Computed values

Q: What does PBEsol on HSE06 geometries give for a Nb_Hf-H_i pair in monoclinic HfO2 (charge -1, spin 1/2, about C1 symmetry, nucleus: O with 3 Hf at 2.14 to 2.19 Å, 1 Nb at 2.25 Å and 1 H at 2.26 Å, 2.25 Å from the atom with the most spin)?
A: The isotropic ¹⁷O hyperfine coupling a is 2.16 MHz, the axial ¹⁷O hyperfine coupling b (A∥ = a + 2b) is -2.15 MHz, the quadrupole coupling eQVzz/h of ¹⁷O is 0.99 MHz and the net spin on the atom (in its Voronoi cell) is 0.018 electrons.

Task: estimate the DD-PBE0 on HSE06 geometries result for a Sc_Hf-Ta_Hf pair in ordered Hf0.5Zr0.5O2 (space group Pc) (polar orthorhombic phase, Hf and Zr in alternate (001) planes, charge -1, spin 1/2, about C1 symmetry, nucleus: O with 1 Ta at 2.05 Å, 1 Zr at 2.13 Å and 1 Hf at 2.15 Å, 2.05 Å from the atom with the most spin).
Answer: isotropic ¹⁷O hyperfine coupling a 3.93 MHz, axial ¹⁷O hyperfine coupling b (A∥ = a + 2b) -3.41 MHz, quadrupole coupling eQVzz/h of ¹⁷O 2.57 MHz and net spin on the atom (in its Voronoi cell) 0.040 electrons

Q: What does hybrid DFT (HSE06) give for an Al_Zr-F_O pair in m-O2Zr (charge +1, spin 1/2, on the O site with 3 Zr at a mean 2.09 Å, about C1 symmetry, nucleus: O with 1 Al at 1.98 Å and 3 Zr at 2.15 to 2.34 Å, 2.68 Å from the atom with the most spin) (remark: a lower, rearranged state exists)?
A: The isotropic ¹⁷O hyperfine coupling a is -2.37 MHz, the axial ¹⁷O hyperfine coupling b (A∥ = a + 2b) is -4.14 MHz, the quadrupole coupling eQVzz/h of ¹⁷O is 1.20 MHz, the field-gradient asymmetry η is 0.65, the net spin on the atom (in its Voronoi cell) is 0.021 electrons and the net p spin on the atom (in its PAW sphere) is 0.020 electrons.

Task: estimate the PBEsol on HSE06 geometries result for a Mg_Al-Y_Al pair in alpha-Al2O3 (charge +1, spin 1, about C1 symmetry, nucleus: O with 2 Al at 1.91 to 1.93 Å, 1 Mg at 2.00 Å, 1 Y at 2.12 Å and 1 O at 2.16 Å, 2.62 Å from the atom with the most spin).
Answer: isotropic ¹⁷O hyperfine coupling a -26.3 MHz, axial ¹⁷O hyperfine coupling b (A∥ = a + 2b) -23.9 MHz, quadrupole coupling eQVzz/h of ¹⁷O -4.30 MHz and net spin on the atom (in its Voronoi cell) 0.310 electrons

Task: estimate the r²SCAN on HSE06 geometries result for a Si_Hf-Ti_Hf pair in zircon-type HfO4Si (charge -1, spin 1/2, about Cs symmetry, nucleus: O with 2 Si at 1.64 to 1.69 Å, 2.84 Å from the atom with the most spin) (remark: in a test radical the isotropic part was over 25% off the all-electron value).
Answer: isotropic ¹⁷O hyperfine coupling a -12.3 MHz and axial ¹⁷O hyperfine coupling b (A∥ = a + 2b) -2.96 MHz

Q: What does r²SCAN on HSE06 geometries give for Li on Mg's site next to N on O's site in MgO (space group Fm-3m) (charge +1, spin 1/2, about C1 symmetry, nucleus: O with 6 Mg at 2.09 to 2.14 Å, 2.79 Å from the atom with the most spin) (remark: this charge is never the stable one; in a test radical the isotropic part was over 25% off the all-electron value)?
A: The isotropic ¹⁷O hyperfine coupling a is -1.77 MHz and the axial ¹⁷O hyperfine coupling b (A∥ = a + 2b) is -2.84 MHz.

Q: What does r²SCAN on HSE06 geometries give for a Hf_Al-O_N pair in wurtzite AlN (space group P63mc) (charge -1, spin 1/2, about Cs symmetry, nucleus: O with 3 Al at 1.78 to 1.94 Å and 1 Hf at 2.08 Å, part of the defect, 2.08 Å from the atom with the most spin) (remark: in a test radical the isotropic part was over 25% off the all-electron value)?
A: The isotropic ¹⁷O hyperfine coupling a is 2.84 MHz and the axial ¹⁷O hyperfine coupling b (A∥ = a + 2b) is -3.53 MHz.

Q: What does hybrid DFT (HSE06) give for Os_Ti in rutile O2Ti (space group P42/mnm) (charge 0, spin 1, about D2h symmetry, nucleus: O with 3 Ti at 1.95 to 1.97 Å, 4.08 Å from the atom with the most spin, mean of 8 alike)?
A: The isotropic ¹⁷O hyperfine coupling a is -0.25 MHz, the axial ¹⁷O hyperfine coupling b (A∥ = a + 2b) is -0.28 MHz, the quadrupole coupling eQVzz/h of ¹⁷O is 1.71 MHz, the field-gradient asymmetry η is 0.87, the net spin on the atom (in its Voronoi cell) is 0.002 electrons and the net p spin on the atom (in its PAW sphere) is 0.001 electrons.